Task: estimate the HSE06 hybrid DFT result for AgCuZnSnTe$_{4}$ in I$\bar{4}$, No. 82.
Answer: theoretical VBM–CBM gap 0.4 eV

Task: estimate the r2SCAN meta-GGA result for BaAgGa in P2$_{1}$3, No. 198.
Answer: theoretical VBM–CBM gap 0.0 eV

Q: What does DD-r2SCANH with spin-orbit coupling give for cristobalite-type BAsO$_{4}$ in I$\bar{4}$, No. 82?
A: The theoretical VBM–CBM gap is 9.0 eV.

Task: estimate the HSE06 hybrid DFT result for Ba$_{2}$CoO$_{4}$ in Pnma, No. 62.
Answer: theoretical VBM–CBM gap 3.2 eV

Task: estimate the r2SCAN+rVV10 result for Na$_{2}$H$_{4}$Te$_{2}$O$_{7}$ in P$\bar{1}$, No. 2.
Answer: theoretical VBM–CBM gap 4.1 eV

Q: What does HSE06 hybrid DFT give for kesterite-type Cu$_{2}$ZnSnSe$_{4}$?
A: The theoretical VBM–CBM gap is 0.8 eV.
In experiments on it, the band gap is 1.0 eV (tetragonal).

Q: What does optB86b-vdW give for AgAuCl$_{4}$ in C2/c, No. 15?
A: The theoretical VBM–CBM gap is 0.5 eV.

Q: What does HSE06+D3 give for KGaTe2 in I-42d?
A: The theoretical VBM–CBM gap is 2.1 eV.

Q: What does PBE0 give for BaY$_{2}$Si$_{3}$O$_{10}$ in P2$_{1}$/m, No. 11?
A: The theoretical VBM–CBM gap is 7.4 eV.

Task: estimate the r2SCAN meta-GGA result for HfIr$_{2}$ in Cmmm, No. 65.
Answer: theoretical VBM–CBM gap 0.0 eV

Q: What does HSE06 hybrid DFT give for Na$_{2}$Sn$_{4}$O$_{9}$ in P$\bar{3}$c1, No. 165?
A: The theoretical VBM–CBM gap is 3.5 eV.

Q: What does HSE06 hybrid DFT give for MgSnAsP in Cc, No. 9?
A: The theoretical VBM–CBM gap is 1.6 eV.